r²SCAN gives La₃Zn₂Al₃ (#63) a volume of 24.6 Å³/atom. r²SCAN predicts that TaNi₄Zn₅ (#123) has a volume of 12.4 Å³/atom. r2SCAN+U predicts that K₂MnCl₄·2H₂O (#121) has a volume of 17.0 Å³/atom. r²SCAN predicts that ordered Pt₃In₀.₅Al₀.₅ (#123) has a volume of 15.4 Å³/atom. r²SCAN gives HfZrIrCu (F-43m) a volume of 17.4 Å³/atom. r2SCAN+rVV10 gives (PCl₄)(ICl₂) (#113) a volume of 30.0 Å³/atom. r²SCAN predicts that Mn3Ga2Al2 (C2/m) has a volume of 14.1 Å³/atom. r2SCAN+U+rVV10 predicts that CaAgCoCl₅ (#15) has a volume of 25.7 Å³/atom.